Computed values

HfTa2Mn3, (110) film, about 9 Å thick; r2SCAN (remark: doubtful); work function φ: 4.63 eV
L12 ZrPt3(111) slab (No. 221), 6.9 Å film; PBEsol; work function φ: 5.07 eV
La-Pt-Zn compound La6PtZn5 (No. 65), (100)-oriented surface, 7.8 Å film; HSE06; work function φ: 3.08 eV
La2AlSi (lanthanum aluminum silicide) (No. 11), (010)-oriented surface, 12.2 Å film; r2SCAN; work function φ: 2.92 eV
EuFe2Si2 (europium iron silicide) (No. 139), (101)-oriented surface, 7.3 Å film; HSE06; work function φ: 4.50 eV
UPt2Sn (P63/mmc), (11-20) surface, 4.1 Å film; PBEsol; work function φ: 3.95 eV
Hf-Fe-Sn compound Hf2Fe3Sn (No. 194), (10-10)-oriented surface, 8.8 Å film; HSE06 (remark: doubtful); work function φ: 3.93 eV
Ta8Cr (I4/mmm), (110) surface, 20.6 Å film; HSE06; work function φ: 4.99 eV
WReS3Se, two-dimensional crystal; N12 (remark: doubtful); work function φ: 4.19 eV
SrCuGaN (P4/nmm), (100) surface, 15.0 Å film; OFR2; work function φ: 2.72 eV
W-Ru-Al compound WRu6Al5 (No. 65), (010)-oriented surface, 19.0 Å film; HSE06; work function φ: 4.73 eV
Sc6In2O (scandium indium oxide) (No. 225), (111)-oriented surface, 5.1 Å film; LDA; work function φ: 4.08 eV
Rh-Co compound Rh7Co2 (No. 162), (10-10)-oriented surface, 7.9 Å film; r²SCAN+rVV10 (remark: not the ground state); work function φ: 4.48 eV
B20 NiSi(001) slab (No. 198), 11.2 Å film; r²SCAN+rVV10; work function φ: 4.84 eV [measured: NiSi (Pnma): work function 4.84 eV]
Ag-Zn compound Ag4Zn5, (100)-oriented film, about 8 Å thick ({110} on the underlying cubic axes), with Au for the outermost Ag; r2SCAN; work function φ: 4.32 eV
Sr3In4Ge2 (strontium indium germanide) (No. 12), (110)-oriented surface, 8.6 Å film; HSE06; work function φ: 3.46 eV
AuInSb (gold indium antimonide) (No. 216), (110)-oriented surface, 7.1 Å film; WC; work function φ: 4.45 eV
BSe, neutral B vacancy in a sheet, 36-atom cell; HSE06 (remark: doubtful); work function φ: 5.46 eV
Nb-W-Mo compound NbW2Mo3 (No. 65), (010)-oriented surface, 19.0 Å film; HSE06; work function φ: 3.72 eV
Pd-Ag-Zn compound Pd8AgZn2 (No. 71), (010)-oriented surface, 10.3 Å film; optB88-vdW; work function φ: 5.18 eV
rock-salt ScSe (Fm-3m), (110) surface, 15.3 Å film; HISS; work function φ: 3.05 eV
Ta-Nb-Ga compound Ta2NbGa2 (No. 127), (100)-oriented surface, 3.4 Å film; r2SCAN; work function φ: 4.52 eV
Ti-V-Ga compound Ti5VGa6 (No. 71), (001)-oriented surface, 11.7 Å film; r2SCAN; work function φ: 4.07 eV
Po (R-3m), (10-10) surface, 9.6 Å film; PBEsol; work function φ: 4.56 eV